We ran optB88-vdW on NaCaP (110) (F-43m) (4.7 Å film) and found that its valence band maximum below the vacuum level is 3.77 eV.